DFT results

When monoclinic ordered Si0.25Ge0.75O2 (#5) (+1% uniaxial deformation along [100]) is calculated with PBEsol, the mean electron effective mass is 0.50 m_e.
When trigonal HfSn3S2Se6 (#156) is calculated with PBE+D3(BJ), the mean electron effective mass is 0.49 m_e.
We ran LDA on orthorhombic MgZrTiO5 (#38) (under +3% shear between [100] and [010]) (remark: doubtful) and found that its mean electron effective mass is 2.85 m_e.
When PbFCl-type BiOBr is calculated with r2SCAN+D3(BJ), the mean electron effective mass is 0.38 m_e.
When Sn2CO6 (C222) is calculated with r2SCAN+D3(BJ)-ATM, the mean electron effective mass is 0.43 m_e.
We ran LDA on a sheet of MoSe2 (+2.25% biaxial strain in its plane) and found that its mean electron effective mass is 0.44 m_e.
We ran PBE on rhombohedral ordered ZnGa0.5Al1.5O4 (#166) and found that its mean electron effective mass is 0.32 m_e.
We ran r2SCAN+D3(BJ) on triclinic H12CuSnN2O6 (#2) (remark: doubtful) and found that its mean electron effective mass is 3.58 m_e.